At the r2SCAN meta-GGA level, C (Fd3̄m) (pure shear stress on the (111) plane in the [1̄1̄2] direction) shows a bond length d of the most stretched C–C pair at a shear strain of 0% of 1.541 Å, a bond length d of the most stretched C–C pair at a shear strain of 1.4% of 1.541 Å, a bond length d of the most stretched C–C pair at a shear strain of 3.5% of 1.542 Å, a bond length d of the most stretched C–C pair at a shear strain of 7% of 1.547 Å, a bond length d of the most stretched C–C pair at a shear strain of 10.5% of 1.556 Å and a bond length d of the most stretched C–C pair at a shear strain of 14% of 1.568 Å.